Calculated properties

According to HSE06, MgBeZn4Se2Te4 (space group No. 8) has a mixing energy relative to BeZn2SeTe2 and MgZn2SeTe2 in the Imm2 structure of 3.378 meV/atom.